First-principles data

Hf(10-10)/1L MoSi$_2$N$_4$ contact | r2SCAN+rVV10 with HSE06 band edges (remark: this method failed a lab check: a barrier's change between two contacts, against spectra) | Schottky barrier Φ$_n$ -0.0353 eV | Schottky barrier Φ$_p$ 2.41 eV
ScNi$_2$(110) contact to CdTe(110) | r2SCAN+rVV10 with HSE06 band edges (remark: this method failed a lab check: a barrier's change between two metals on one substrate) | Schottky barrier Φ$_n$ 0.117 eV | Schottky barrier Φ$_p$ 1.17 eV
NiGe(001) contact to 4H SiC(11-20) | r2SCAN+rVV10 with HSE06 band edges (remark: this method failed a lab check: a barrier's change between two metals on one substrate) | Schottky barrier Φ$_n$ 1.32 eV | Schottky barrier Φ$_p$ 1.82 eV
ZrIr$_3$(100) contact to BaCO$_3$(101) | r2SCAN+rVV10 with HSE06 band edges (remark: this method failed a lab check: a barrier's change between two metals on one substrate) | Schottky barrier Φ$_n$ 2.72 eV | Schottky barrier Φ$_p$ 3.55 eV
Fm-3m Pt(100) on Pmc21 InGaN2(110) [wurtzite (10-10)], fit 4 | r2SCAN+rVV10 with HSE06 band edges (remark: this method failed a lab check: a barrier's change between two metals on one substrate) | Schottky barrier Φ$_n$ 0.457 eV | Schottky barrier Φ$_p$ 1.14 eV
P4/mmm MnIr(112) on R-3 MnTiO3(10-14) | r2SCAN+rVV10 with HSE06 band edges (remark: this method failed a lab check: a barrier's change between two metals on one substrate) | Schottky barrier Φ$_n$ 1.29 eV | Schottky barrier Φ$_p$ 2.06 eV
film of Pd(001) on Sr-terminated SrHfO$_3$(010) (orthorhombic perovskite type) | r2SCAN+rVV10 with HSE06 band edges | Schottky barrier Φ$_n$ 3.03 eV
HfTe$_3$(001) contact to CaH$_2$(011) | r2SCAN+rVV10 with HSE06 band edges (remark: this method failed a lab check: a barrier's change between two metals on one substrate) | Schottky barrier Φ$_n$ 3.48 eV | Schottky barrier Φ$_p$ 0.651 eV
I41/amd Sn(101) on P-3m1 Pd3P2S8(0001) | r2SCAN+rVV10 with HSE06 band edges (remark: this method failed a lab check: a barrier's change between two metals on one substrate) | Schottky barrier Φ$_n$ 0.378 eV | Schottky barrier Φ$_p$ 2.15 eV
Pd$_5$B$_2$(100) contact to SnNb$_2$O$_6$(100) | r2SCAN+rVV10 with HSE06 band edges (remark: this method failed a lab check: a barrier's change between two metals on one substrate) | Schottky barrier Φ$_n$ 0.725 eV | Schottky barrier Φ$_p$ 1.76 eV
HfTe$_3$(001) contact to GdScO$_3$(001) | r2SCAN+rVV10 with HSE06 band edges (remark: this method failed a lab check: a barrier's change between two metals on one substrate; 4f levels left out) | Schottky barrier Φ$_n$ 4.90 eV | Schottky barrier Φ$_p$ 1.38 eV
TaNi$_3$(010) contact to MnO(100) | r2SCAN+rVV10 with HSE06 band edges (remark: this method failed a lab check: a barrier's change between two metals on one substrate) | Schottky barrier Φ$_n$ 0.817 eV | Schottky barrier Φ$_p$ 2.19 eV